With r2SCAN+U, we obtain for orthorhombic perovskite terbium orthoferrite (temperature: 300 K) a frequency at 50% cumulative lattice thermal conductivity of 62 cm-1 and a frequency at 90% cumulative lattice thermal conductivity of 232 cm-1.

Calculations on trirutile Al<sub>2</sub>TeO<sub>6</sub> (temperature: 300 K) with r2SCAN meta-GGA yield a frequency at 50% cumulative lattice thermal conductivity of 111 cm-1 and a frequency at 90% cumulative lattice thermal conductivity of 321 cm-1.

With r2SCAN meta-GGA, we obtain for AgMnCrS<sub>4</sub> (Imma) (temperature: 300 K) a frequency at 50% cumulative lattice thermal conductivity of 47 cm-1 and a frequency at 90% cumulative lattice thermal conductivity of 163 cm-1.

With r2SCAN meta-GGA, we obtain for BiInO4 (P2/c) (at 600 K) a frequency at 50% cumulative lattice thermal conductivity of 59 cm-1 and a frequency at 90% cumulative lattice thermal conductivity of 204 cm-1.